Simulation summary

1. ordered Mg0.5Zn0.5GeP2 [I-4]: r2SCAN meta-GGA hole mass (harmonic mean over directions) 0.265 m_e